Calculated properties

| Crystal | Space group | Theory | Mean electron effective mass [m_e] |
|---|---|---|---|
| F5 I1 N2 O4 | #2 | r2SCAN+rVV10 | 5.40 |
| C20H12Cl2HgN2 | #13 | r2SCAN+rVV10 | 9.80 |
| Cd1 F6 Pt1 | #163 | r²SCAN | 1.90 |
| CsBaSb | P63/mmc | r2SCAN+rVV10 | 0.31 |
| Cl1 Gd1 O4 Se1 | #12 | r²SCAN | 5.30 |
| Pa1 Pr2 Rb2 Se6 | #12 | r2SCAN+rVV10 | 1.60 |
| Zn2Ta2O7 | C2/m | r²SCAN | 1.30 |
| Li4 Ni1 O6 Pt1 | #5 | r2SCAN+U | 1.80 |